First-principles data

ordered TaSi0.5Ge1.5 (space group Amm2, no. 38)
functional: SCAN+rVV10
density of states within about 0.4 eV of the Fermi level: 0.271 states/eV per atom

Cu2Sc3CsTe6 (space group C2/m, no. 12), Cu_Sc^{×} defect (6-fold site), 36-atom cell, from the pure elements
functional: SCAN+rVV10
remark: doubtful: it includes the strain energy of another functional's geometry
formation energy: 4.48 eV

Zn3PdY3Si2 (space group P31m, no. 157), Zn_Si^{×} defect, 27-atom cell
functional: r2SCAN meta-GGA
mean outward shift of the defect site's first shell of neighbours: 0.008 Å
largest shift of a host atom: 0.022 Å

ordered Mg0.25Cd0.25Zn0.5O (space group Pmm2, no. 25), Vac_O^{×} defect (next to 2 Mg and 2 Zn), 32-atom cell, from the pure elements
functional: HSE06 hybrid DFT
remark: doubtful: it includes the strain energy of another functional's geometry
formation energy: 4.95 eV

paramontroseite VO2 (space group Pnma), Hf substituting for V, 1 in 8
functional: HSE03
net spin moment of the cell: 7 μB

Zr2Ti2C3 (space group C2/m), (010) surface, 4.8 Å film
functional: r2SCAN meta-GGA
work function: 3.14 eV

AlIn5As6 (space group C2, no. 5)
functional: r2SCAN meta-GGA
lattice constant a: 6.028 Å
lattice constant b: 18.10 Å
lattice constant c: 6.032 Å

GaNi3LaB (space group P-31m, no. 162), Vac_La^{×} defect (next to 6 B, 2 La and 12 Ni), 36-atom cell, from the pure elements
functional: HSE06 hybrid DFT
remark: doubtful: it includes the strain energy of another functional's geometry
formation energy: 0.60 eV

ordered In0.25Al0.75Sb (space group I-42m, no. 121), Vac_Al^{×} defect (site 1 of 2), 32-atom cell, from the pure elements
functional: r2SCAN meta-GGA
formation energy: 2.93 eV

BiZr2Sc2As (space group I4mm, no. 107), Zr_Sc^{×} defect (9-fold site), 30-atom cell
functional: HSE06 hybrid DFT
density of states within about 0.4 eV of the Fermi level: 0.675 states/eV per atom

α-Ga2O3 (0001) surface (space group R-3c, no. 167), 9.0 Å film
functional: HSE06@PBE
calculated smallest direct gap: 4.638 eV
lab value: bulk Ga2O3 (α (corundum), R-3c): smallest direct gap 5.3 eV

SnPtRuSc (100) surface (space group I-4m2, no. 119), 6.4 Å film
functional: vdW-DF3-opt1
remark: doubtful: it includes the strain energy of another functional's geometry
surface energy: 1.82 J/m2

Al7Mn8As (space group I4/mmm, no. 139), close pair
functional: HISS
remark: doubtful: it includes the strain energy of another functional's geometry
interaction energy of the pair (negative for attraction): -0.396 eV

Mg3Y2Cu (space group R-3m), neutral Cu vacancy, 24-atom cell
functional: LDA+SOC
density of states within about 0.4 eV of the Fermi level: 1.028 states/eV per atom

Na3Ba3SbBi2 (space group P-62m, no. 189)
functional: r2SCAN meta-GGA
volume: 36.9 Å³/atom

AgZn2 (space group P63/mmc)
functional: HSE06 hybrid DFT
remark: doubtful
density of states within about 0.4 eV of the Fermi level: 0.176 states/eV per atom

ordered Cs1.5K0.5S (space group P-4m2, no. 115), Cs_K^{×} defect, 24-atom cell
functional: DD-r2SCANH
calculated widest gap near the Fermi level: 3.984 eV
calculated gap between filled and empty levels: 3.984 eV

Zr3Sb4 (space group I4/mmm), Hf substituting for Zr (14-fold site), 1 in 15
functional: GGA-PBEsol
density of states within about 0.4 eV of the Fermi level: 0.525 states/eV per atom

Sc4IrCo2 (space group R-3m)
functional: vdW-DF-cx
density of states within about 0.2 eV of the Fermi level: 0.644 states/eV per atom

MgK2H4 (001) surface (space group I4/mmm, no. 139), 6.7 Å film
functional: HSEsol
ionization energy: 4.14 eV

MoW3Ta3 (space group Cm, no. 8), Vac_Mo^{×} defect, 28-atom cell, from the pure elements
functional: GGA-PBEsol
formation energy: 4.07 eV

BaIrSbO6 (space group P312)
functional: r2SCAN+D3(BJ)
hole mass (harmonic mean over directions): 1.712 m_e
largest spin moment on one atom: 0.979 μB

AuKCl4 (001) surface (space group P21/c, no. 14), 18.1 Å film
functional: PET-OMat-S (machine-learned potential)
surface energy: 0.08 J/m2

PdPt3Se8 (space group R-3m, no. 166), ultrathin sheet, 1 layer
functional: TM
electron affinity: 4.73 eV